{"compound": "In2GaAs3", "space_group": "P3m1", "system": "(11-20) surface, 4.2 Å film", "method": "LDA", "CBM depth below vacuum [eV]": 3.8}
{"compound": "HfCr3N4", "space_group": "Pm-3m", "system": "Nb substituting for Cr, 1 in 12", "method": "PBEsol", "remark": "not the ground state", "unit cell dimension a [angstrom]": 4.263, "mean dopant–neighbour distance over the 6 closest atoms [angstrom]": 2.193, "change in cell volume per atom [%]": 0.864}
{"compound": "Si", "space_group": "Ia-3", "system": "(110) surface, 4.7 Å film, hydrogen-capped", "method": "WC", "ionization potential (IP) [eV]": 5.0}
{"compound": "GaInNAs", "space_group": "#156", "system": "(11-20) slab, 3.8 Å thick", "method": "revPBE", "remark": "doubtful: it includes the strain energy of another functional's geometry", "surface energy γ [J/m²]": 0.3}
{"compound": "AlIn2Sb3", "space_group": "#156", "system": "(11-20) slab, 6.8 Å thick", "method": "PBEsol", "ionization potential (IP) [eV]": 4.7}
{"compound": "SiO2", "space_group": "#33", "system": "(100) slab, 5.1 Å thick", "method": "HSE06@PBE", "CBM depth below vacuum [eV]": 2.3, "measured": "SiO2 (phase not stated): electron affinity = 0.9 eV"}
{"compound": "Al6C3N2", "space_group": "R-3m", "system": "neutral C vacancy (4-fold site), 33-atom cell", "method": "PBE", "mean outward NN displacement Δr around the defect [angstrom]": -0.060, "maximum atomic displacement in the host lattice [angstrom]": 0.236}
{"compound": "KSbO3", "space_group": "#148", "system": "(11-20) slab, 11.0 Å thick", "method": "PBE+D3(BJ)", "ionization potential (IP) [eV]": 6.1}
{"compound": "PtCs2H3F3", "space_group": "#42", "system": "(110) slab, 12.4 Å thick", "method": "PET-MAD-S 1.6 (machine-learned potential)", "surface energy γ [J/m²]": 0.2}
{"compound": "NiS2", "space_group": "#62", "system": "(001) slab, 5.5 Å thick", "method": "WC", "remark": "doubtful: it includes the strain energy of another functional's geometry", "surface energy γ [J/m²]": 0.6}
{"compound": "CrB-type ZrSi", "system": "(010) slab, 14.8 Å thick", "method": "LDA", "E_vac − E_F [eV]": 3.6}
{"compound": "hexagonal WC", "space_group": "#187", "system": "B replacing C, 1-in-18 doping, with -3% equibiaxial strain parallel to (0001)", "method": "PET-OMAD-S (machine-learned potential)", "ΔE_sub [eV]": 0.3}
{"compound": "GeSi9", "space_group": "R3m", "system": "Al substituting for Si (site 4 of 9), 1 in 36", "method": "PET-OMat-S (machine-learned potential)", "ΔE_sub [eV]": 0.7}
{"compound": "PdRbCsBr3Cl3", "space_group": "#5", "method": "PET-OMAD-S+D3(BJ) (machine-learned potential)", "mean atomic volume [Å^3/atom]": 27}
{"compound": "rocksalt ZrN", "space_group": "#225", "system": "neutral H interstitial, 32-site supercell, μ_Zr at the Zr-rich limit", "method": "PBEsol", "defect formation enthalpy ΔH_f [eV]": 1.3}
{"compound": "CoC2N2S2", "space_group": "#12", "system": "nanosheet, 2-layer-thick film", "method": "HSEsol", "CBM depth below vacuum [eV]": 4.1}